Formula; Space group; System; Functional; Remark; Specific surface energy [J m⁻²]
(100)-oriented TaTi₃ surface; #44; 5.6 Å slab; PET-OMAD-S (machine-learned potential); -; 2.10
(100)-oriented Al₂In₃P₅ surface; #5; 9.0 Å slab; DFT (PBEsol); -; 1.35
(100)-oriented C₂CaRhRu surface; #119; 14.8 Å slab; DFT (PBEsol); -; 1.63
(101̄0)-oriented Al₃Cu₂NiZr₃ surface; #189; 11.2 Å slab; HSE06 hybrid DFT; doubtful: it includes the strain energy of another functional's geometry; 2.10
(110)-oriented AgMg₂Y surface; #216; 7.4 Å slab; HSEsol+SOC; doubtful: it includes the strain energy of another functional's geometry; 1.01
Na2ThF6; P321; (10-10) surface, 15.6 Å film; PET-MAD-S 1.6+D3(BJ) (machine-learned potential); -; 0.50
(110)-oriented As₂Mo surface; #36; 9.3 Å slab; HSE06 hybrid DFT; doubtful: it includes the strain energy of another functional's geometry; 1.78
CsRbPdSe2; Imm2; (010) surface, 11.4 Å film; HSE06 hybrid DFT; -; 0.41
(101)-oriented PtRh₄Ti₅ surface; #123; 11.4 Å slab; r2SCAN meta-GGA; -; 2.22
MgAs2O6; P-31m; (11-20) surface, 9.6 Å film; HSE06 hybrid DFT; -; 1.33
L12 MnPt3; Pm-3m; (311) surface, 5.8 Å film; DFT-LDA; doubtful: it includes the strain energy of another functional's geometry; 2.84
BaAsF; Cmcm; (001) surface, 10.8 Å film; DFT-LDA; doubtful: it includes the strain energy of another functional's geometry; 0.52
KAs; P212121; (001) surface, 17.3 Å film; DFT (PBEsol); -; 0.22
(001)-oriented CoCu₃Sn₆ surface; #14; 4.6 Å slab; r2SCAN meta-GGA; -; 0.72
(100)-oriented Cs₃O₄Ta surface; #121; 12.2 Å slab; r2SCAN meta-GGA; -; 0.23
(100)-oriented EuI₂ surface; #62; 12.1 Å slab; DFT (PBEsol); -; 0.10
(010)-oriented Al₂Ga₃P₄Sb surface; #44; 7.9 Å slab; BLYP; doubtful: it includes the strain energy of another functional's geometry; 0.56
(112̄0)-oriented IrSnSrZn surface; #160; 8.8 Å slab; MACE-MPA-0 (machine-learned potential); -; 0.74
(112̄0)-oriented CN₂Zn surface; #166; 9.7 Å slab; r2SCAN meta-GGA; -; 0.51
(112̄0)-oriented F₃Na surface; #166; 3.7 Å slab; r2SCAN meta-GGA; -; 0.25
(010)-oriented HfO₄V surface; #13; 15.3 Å slab; r2SCAN meta-GGA; -; 0.99
Cd2SPo; I-42d; (110) surface, 4.4 Å film; PET-MAD-S 1.6 (machine-learned potential); -; 0.27
(101̄0)-oriented AlCoHf surface; #189; 11.8 Å slab; HSE06 hybrid DFT; doubtful: it includes the strain energy of another functional's geometry; 2.34
YAu2; I4/mmm; (001) surface, 13.4 Å film; DFT (PBEsol); -; 1.46
(010)-oriented GaPRb surface; #12; 9.9 Å slab; SevenNet-l3i5 (machine-learned potential); -; 0.22
(110)-oriented C49 Si₂Ti surface; #63; 17.0 Å slab; rev-vdW-DF2; doubtful: it includes the strain energy of another functional's geometry; 2.11
(101̄0)-oriented Co₅Ir surface; #189; 15.1 Å slab; r2SCAN meta-GGA; -; 2.30
(010)-oriented Al₃AsInP₃ surface; #8; 7.9 Å slab; DFT-LDA; doubtful: it includes the strain energy of another functional's geometry; 0.95
(101̄0)-oriented NaPRb₂ surface; #194; 13.7 Å slab; PET-OMAD-S (machine-learned potential); -; 0.39
(101̄0)-oriented Fr₃IO surface; #194; 14.1 Å slab; r2SCAN meta-GGA; -; 0.09
(100)-oriented VW₈ surface; #139; 18.8 Å slab; SOGGA; doubtful: it includes the strain energy of another functional's geometry; 4.55
(110)-oriented Nb₂Ru₃Y surface; #123; 6.7 Å slab; HSE12; doubtful: it includes the strain energy of another functional's geometry; 2.19